Computed values

Compound  Symmetry  Functional  Result
Tl4Si5O12  C2/c  DFT-r2SCAN  mean Bader charge (Tl) 0.76 e; mean Bader charge (Si) 3.34 e; mean Bader charge (O) -1.65 e
rhombohedral Bi2PoSe2  R3m  r2SCAN+rVV10 shifted to the HSE06 gap  calculated onset above band gap 0.25 eV; onset of direct absorption at 10 per μm 1.41 eV; direct absorption at 589 nm 56 per μm; efficiency of an ideal solar cell 0.5 μm thick by direct absorption 18.5 %
tetragonal Fe2USi2  I4/mmm  DFT-r2SCAN  mean interband ε2 from 800 to 2500 nm 32
C8H24FeN2Se10Sn4  I-4  r2SCAN+rVV10  elastic constant (C16) 0.7 GPa
monoclinic K5H3Br2  C2/m  DFT-HSE06  calculated least direct gap 4.74 eV; calculated band gap with spin-orbit coupling 4.49 eV
TiCuZn2  P4/mmm  DFT-r2SCAN  largest spin moment within a sphere 0.79 μB
C32H30Fe2N4O2  P-1  r2SCAN+rVV10  energy above hull 214 meV/atom; cohesive energy 5.06 eV/atom; density 1.67 g/cm³
tetragonal GaZnCo2  P4/mmm  r2SCAN+SOC  magnetic anisotropy constant 3.73 MJ/m³; magnetic anisotropy energy 0.55 meV per magnetic atom